Simulation summary

The reaction Si-H + H2O → Si-OH + H2 of one molecule with one Si-H bond in a-SiCN:H (39 at.% H, Si36N22C28H54) (at one 1.48 Å bond picked for a low product, with the attacked Si bonded to 2 H, 1 N and 1 C, and the leaving H to 1 Si, at the transition state) was studied in r2SCAN+rVV10 (remark: the glass is a bond-switching model), where its imaginary wavenumber with the rest of the glass held still equals 1140 cm-1, its distance from the attacked Si to the leaving H equals 1.69 Å, its distance from the attacked Si to the molecule's O equals 1.88 Å, its distance from the molecule's O to the transferred H equals 1.17 Å and its distance from the leaving H to the transferred H equals 1.10 Å. Tetrakis(tert-butoxo)hafnium adsorbed on a full inhibitor layer of (dimethylamino)trimethylsilane (bound by SiMe3(NMe2) + H* → SiC3H9* + C2H7N; 2.8 per nm²) on amorphous SiO2 with 4.1×10¹⁴ OH/cm² (1.45 nm² cell) was studied in transition-state theory on ωB97M-V//r2SCAN+rVV10 (remark: not checked against measurements; one patch of a glass that a learned potential made; the slab has a lower form; with estimated vibrations), where its log10 of the rate constant of molecular desorption in s⁻¹ (150 °C) equals 11.0 and its log10 of the rate constant of molecular desorption in s⁻¹ (250 °C) equals 12.9. the electron-attachment-induced cleavage of vapor-phase RuO(OH) into neutral Ru(OH) and the atomic oxygen anion was studied in ωB97M-V//ωB97X-D3(BJ) (remark: not checked against measurements; unsure, as CCSD(T) disagrees; a ground state's spin is unsure), where its thermochemical threshold energy at 0 K equals 3.61 eV. monoclinic (P21/c) Hf0.5Zr0.5O2 with La on 6.25% of the cation sites and Ta on 6.25% of the cation sites (stress-free, one quasi-random Hf14Zr14La2Ta2O64 cell) was studied in DFT-r2SCAN (remark: not checked against measurements), where its calculated band gap (counting any defect levels) equals 4.03 eV. Within DFT-r2SCAN, an O atom (bonded to 1 In and 2 Zn at 1.92 to 2.05 Å) in amorphous In-Ga-Zn oxide (In:Ga:Zn = 1:3:2) (defect-free, quenched sample 7) (remark: such values missed their lab check; a learned potential made the glass) is found to have a quadrupole coupling C_Q of ¹⁷O of -3.47 MHz and a field-gradient asymmetry η of 0.33. MgO in the rock-salt structure ((111) film at 0% biaxial strain, space group Fm-3m, pseudocubic axes a ≤ b ≤ c) was studied in PBEsol on r2SCAN+rVV10 geometries (remark: not checked against measurements), where its mean Born effective charge of Mg along a equals 1.96 e, its mean Born effective charge of Mg along b equals 1.96 e, its mean Born effective charge of Mg along c equals 1.96 e, its mean Born effective charge of O along a equals -1.96 e, its mean Born effective charge of O along b equals -1.96 e and its mean Born effective charge of O along c equals -1.96 e. Within r2SCAN with half a core hole, an O atom (neighbours Zn at 2.05 Å (which has 4 O), In at 2.13 Å (5 O), In at 2.13 Å (5 O), In at 2.14 Å (6 O); 2.67 Å from the defect) at an O vacancy (charge 0; the missing O was bonded to 3 In and 1 Zn; nearest metals Zn at 1.9 Å, In at 2.1 Å, In at 2.2 Å, In at 2.7 Å and Zn at 3.3 Å) in amorphous indium-zinc oxide (1:1 In:Zn) (1 eV broadening, energy scale calibrated to ZnO's measured peak) (remark: such values missed their lab check; a learned potential made the glass; the structure isn't a minimum in HSE06; it may ionize in a larger cell) is found to have an onset of the O K-edge absorption (where the cross-section reaches 0.25 Mb) of 530.41 eV, a centroid of the O K-edge absorption (over 528 to 548 eV) of 538.29 eV, a peak energy of the O K-edge absorption (1st of 4 peaks) of 533.3 eV, a peak energy of the O K-edge absorption (2nd of 4 peaks) of 537.8 eV, a peak energy of the O K-edge absorption (3rd of 4 peaks) of 544.0 eV and a peak energy of the O K-edge absorption (4th of 4 peaks) of 546.8 eV. Within ωB97M-V//PBE0-D3(BJ), the gas-phase reaction PH2(tBu) + H2O → PH2(OH) + isobutane (remark: not checked against measurements) is found to have a reaction enthalpy at 298 K of -7.6 kJ/mol, a Gibbs energy of reaction at 298 K and 1 bar of -12 kJ/mol, a Gibbs energy of reaction at 500 K and 1 bar of -14 kJ/mol and a Gibbs energy of reaction at 700 K and 1 bar of -15 kJ/mol. Within ωB97X-D3(BJ), the gas-phase oxidative addition Ru(C2H5)Cp(CO) + H2O → RuH(C2H5)Cp(OH)(CO) (remark: a species has a lower, rearranged form) is found to have a Hirshfeld charge on the Ru in the product of 0.42 e. the aqueous equilibrium [Sb(OH)3] + C4H6O6 ⇌ [Sb(C4H4O6)(OH)(H2O)2] (ligand, in any protonation state: L-tartrate) was studied in ωB97M-V/SMD//B3LYP-D4 with 12 explicit outer waters (remark: not checked against measurements, and ωB97M-V/SMD's mean absolute error on binding constants is 1.8 log units), where its log10 of the equilibrium constant at 25 °C equals 6.2 and its standard Gibbs energy of reaction at 25 °C equals -35.5 kJ/mol. Within r2SCAN on r2SCAN+rVV10 geometries, a free-standing (100) slab of nonpolar orthorhombic (Pbcn) ZrO2 with 6 cation layers (indexed on a 5.0 × 5.6 × 5.2 Å cell, with 2 H2O taken up on each face per 29 Å² cell) (remark: not checked against measurements; the Pbcn crystal isn't quite a minimum; sensitive to the arrangement of H) is found to have a magnitude of the difference between its faces' vacuum levels of 0.00 eV. Within r2SCAN on r2SCAN+rVV10 geometries, a surface Cu atom (bonded to 9 Cu, and to Zn of the adsorbate; level with the adsorbate-free surface's top heavy atom; one of 3 alike) beside reacted ZnEt2 (split into C2H5Zn (on Cu) and C2H5 (on Cu)) on Cu(111) (clean surface) (coverage 0.67 per nm²) (remark: other products may be lower) is found to have a Bader charge of Cu (ground state) of -0.08 e and a Bader charge of Cu (with the core hole, counting its charge) of 0.41 e. the gas-phase dissociation ZnMe(iPr) → ZnMe + iPr was studied in PBE0-D3(BJ)//ωB97X-D3(BJ) (remark: not checked against measurements), where its bond dissociation energy at 0 K equals 2.50 eV. Within DFT-PBEsol, perovskite CaTiO3 with 2 Ga substituting for Ti and 1 O vacancy per 8 formula units (lowest arrangement found, stress-free, space group Pm, pseudocubic axes a ≤ b ≤ c) (remark: the same calculation in r2SCAN+rVV10 missed its lab check; the cell is polar, so this may be a frozen ferroelectric's response) is found to have a soft-mode frequency along a of 103 cm-1, a soft-mode frequency along b of 121 cm-1, a soft-mode frequency along c of 68 cm-1, a soft-mode share of the ionic permittivity along a of 0.12, a soft-mode share of the ionic permittivity along b of 0.39 and a soft-mode share of the ionic permittivity along c of 0.44. Within rev-vdW-DF2//r2SCAN+rVV10, the ligand transfer F* + Hhfac → hfac* + HF, which hands hfac to a top Al atom (originally bonded to 5 F) on amorphous-phase AlF3 (1.39 nm² cell) (remark: r2SCAN+rVV10 missed its lab check on barriers; a higher saddle may lie on the way; a lower path may exist; one site of one small amorphous model; the barrier may be largely the molecule's release from another site; the product has a lower form) is found to have an overall barrier (largest rise from any state to a later one, desorption included) of 2.01 eV. Vanadium (V, which isn't a vacancy) on Hf's site in monoclinic HfO2 in P21/c (charge +1, atom: Hf with 7 O at 2.03 to 2.20 Å, 3.9 Å from the defect) was studied in r2SCAN ΔSCF (remark: such values missed their lab check, which had only other elements; the frozen core may make Hf's shifts 10 to 20% too large), where its core-level Hf 4f binding-energy shift (relative to the perfect crystal) equals 0.38 eV, its initial-state part of the Hf 4f shift (relative to the perfect crystal) equals 0.42 eV and its final-state (screening) part of the Hf 4f shift (relative to the perfect crystal) equals -0.04 eV. Within DFT-r2SCAN, Nb-doped InGaZnO4 (R3m, 25% of In sites substituted, 3.1×10²¹ cm⁻³) (crystal with Ga and Zn in separate layers, periodic array of neutral dopants, at the undoped r2SCAN lattice, site symmetry 3m, no spin-orbit coupling) (remark: not checked against measurements; another form is close in energy, and other methods may prefer it; dopant states pin the Fermi level, so the carrier count is an estimate) is found to have a Fermi level above the conduction band edge (undoped host with as many electrons in rigid bands) of 1.302 eV and a density of states at the Fermi level (undoped host with as many electrons in rigid bands) of 2e+21 per eV per cm³. Within DFT-r2SCAN, Pd_ad on Pd/Si-terminated Pd2Si(0001) (Fe2P type) (ideal cut, lowest-energy termination) (remark: this method missed its lab check on pure metals' adatoms; the crystal distorts easily, so it may depend on the cell) is found to have a migration barrier of 0.50 eV and an activation energy of diffusion, formation plus migration (stoichiometric crystal at 300 °C) of 1.17 eV. Within r2SCAN-D4//ωB97X-D3(BJ), GeH⁻ formation through loss of neutral SiH3 in DEA to gaseous GeH(SiH3) (remark: not checked against measurements) is found to have a thermochemical threshold energy at 0 K of 0.96 eV. Within harmonic transition-state theory on rev-vdW-DF2, splitting of CCC(C)CCHCO* into co-products CHCC(C)CC* and CO* on the (10-11) face of ruthenium (remark: this method missed its lab check on barriers) is found to have a log10 of the forward rate constant in s⁻¹ (200 °C) of 7.2, a log10 of the forward rate constant in s⁻¹ (300 °C) of 8.5, a log10 of the forward rate constant in s⁻¹ (400 °C) of 9.3 and a log10 of the backward rate constant in s⁻¹ (300 °C, per site at unit coverages) of 0.3. Within PBEsol + non-self-consistent spin-orbit coupling on rescaled r2SCAN geometries, a free-standing 0.64 nm thick (110) film of IrAl in Pm-3m (3 atomic layers, 300 K, current along [1-10]) (remark: not checked against measurements) is found to have a ballistic conductance per width (Fermi level shifted by -0.2 eV) of 5.41 G₀/nm, a ballistic conductance per width (Fermi level shifted by -0.1 eV) of 5.28 G₀/nm, a ballistic conductance per width (Fermi level shifted by +0.1 eV) of 5.11 G₀/nm and a ballistic conductance per width (Fermi level shifted by +0.2 eV) of 5.33 G₀/nm. Within ωB97M-V without VV10//ωB97X-D3(BJ), gaseous SnFCl (name: chlorofluorotin) is found to have a dipole moment of 3.48 D. polar orthorhombic (Pca21) HfO2 with Ga on 12.5% of the cation sites and Ta on 12.5% of the cation sites (stress-free, one quasi-random Hf24Ga4Ta4O64 cell, uniform polarization reversal with oxygen crossing the cation planes, through Pbcm) was studied in r2SCAN+rVV10, where its mean travel of the anions relative to the cations equals 0.789 Å and its effective charge of an anion over its travel equals -2.03 e. Within DFT-PBEsol, the Co_Si substitutional defect at the (112) symmetric [1-10]-tilt grain boundary in C11b MoSi2 (one solute atom per 0.82 nm²) (remark: not checked against measurements; the solute relaxes over 1 Å off that site) is found to have a segregation energy from a substitutional site in bulk MoSi2 (negative if bound) (most stable site) of -1.43 eV.